- rhombohedral MgNbO$_3$ in R$\bar{3}$, #148: r2SCAN enthalpy of formation -2.81 eV per atom